{"compound": "amorphous InGaZnO₄", "system": "O atom (bonded to 2 In and 1 Ga; 3.27 Å from the defect) at an O vacancy holding one H (charge -1; as H on metal; the missing O was bonded to 2 Ga and 1 Zn; nearest metals Ga at 1.6 Å, Zn at 1.6 Å, Ga at 1.9 Å, Zn at 3.6 Å and Ga at 3.8 Å)", "method": "LAK on r2SCAN geometries", "remark": "such values missed their lab check; a learned potential made the glass; metals trap two of the electrons, and in HSE06 such forms are almost never as stable as charge +1; includes a lasting rearrangement of the glass", "oxygen-17 quadrupolar coupling C_Q [MHz]": 4.13}